Calculated properties

Crystal	Space group	Functional	Calculated excess of a free layer's least direct gap over its band gap [eV]	Depth of a free layer's highest filled level below the vacuum's [eV]	Step in the vacuum level across a free layer [eV]	Calculated excess of a free layer's band gap over the crystal's [eV]	Net moment of a free layer [μB per nm²]
Cd(NH3)I2	R3m	optB86b-vdW	0.00	4.96	3.56	-0.75	0
AgP3Se6	R3	optB86b-vdW	0.11	5.52	0.00	0.36	0